{"formula": "magnesium silver chloride (MgAgCl3)", "sg": "R-3", "xc": "HSE06", "cell volume per atom [Å³/atom]": 22.7}
{"formula": "Cu4Sn2Te5S", "sg": "Cm", "xc": "r2SCAN", "ρ [g/cm3]": 6.094, "average nearest-neighbor distance [Å]": 2.535, "a-axis lattice constant [Å]": 21.72, "lattice parameter b [Å]": 4.069, "c lattice constant [Å]": 7.390, "conventional unit-cell parameter β [deg]": 104.2}
{"formula": "manganese boride (MnB4)", "sg": "Immm", "case": "spins 120° spiral", "xc": "PBEsol", "density of states within about 0.4 eV of the Fermi energy [states/eV per atom]": 0.180, "largest on-site spin moment [μB]": 0.552, "relative total energy (ferromagnetic start = 0) [meV per Mn atom]": -6.001}
{"formula": "rubidium magnesium cadmium phosphide (RbMg3CdP3)", "sg": "Pmm2", "xc": "r2SCAN", "formation energy per atom [eV/atom]": -0.67}
{"formula": "rubidium lead chloride (Rb2PbCl4)", "sg": "C2/m", "xc": "PET-OMat-S (machine-learned potential)", "remark": "doubtful: it relaxed to a cell whose proportions differ from the given one's by over 8%", "Hill shear modulus [GPa]": 6.80, "modulus of elasticity (Hill average) [GPa]": 17.41, "Voigt-Reuss-Hill Poisson ratio ν_VRH": 0.281, "longitudinal wave velocity of the polycrystalline aggregate [km s⁻¹]": 2.527, "polycrystalline transverse sound velocity [km s⁻¹]": 1.395, "Debye temperature (elastic) [K]": 141.1}
{"formula": "rubidium scandium ruthenium oxide (Rb2ScRuO6)", "sg": "Fm-3m", "xc": "PBEsol", "formation energy per atom [eV/atom]": -1.81}
{"formula": "CrMoPAs3", "sg": "Cm", "case": "on the lattice of WMoPAs3", "xc": "PBEsol+DMFT", "maximum long-time d-shell magnetic moment in the paramagnetic phase [μB]": 0.742, "largest equal-time local magnetic moment of any d shell [μB]": 2.123, "mass enhancement m*/m": 1.508}
{"formula": "Ti2MoWAg6Al6", "sg": "Fmmm", "case": "+2.4% uniaxial strain along [010]", "xc": "EAM (force field)", "E(ε) − E(0) [meV per atom]": 1.241, "uniaxial stress (tension positive) [GPa]": 0.938}
{"formula": "strontium nickel tin silicide (Sr2Ni2SnSi3)", "sg": "Cm", "case": "+0.75% uniaxial strain along [100]", "xc": "r2SCAN", "density of states within about 0.4 eV of the Fermi energy [states/eV per atom]": 0.422, "E(ε) − E(0) [meV per atom]": 0.351, "uniaxial stress (tension positive) [GPa]": 0.730}
{"formula": "YOCl", "sg": "R-3m", "xc": "LDA", "effective mass of electrons [m_0]": 1.29}
{"formula": "TaWTiS6", "sg": "Cm", "xc": "BEEF-vdW", "computed energy band gap [eV]": 0.00}
{"formula": "Sc4SiSe2S", "sg": "Pmmm", "xc": "PET-MAD-S 1.6 (machine-learned potential)", "energy per atom referenced to the I4/mmm atomic arrangement [meV per atom]": 15.51}